{"compound": "CdHgCs2Br6", "space_group": "No. 225", "system": "temperature: 600, bands: hse06", "method": "Boltzmann transport with scattering in proportion to the density of states (r2SCAN's bands fitted to HSE06's, with spin-orbit coupling)", "undoped Seebeck coefficient at 600 K (scattering rate proportional to the DOS) [μV/K]": -455}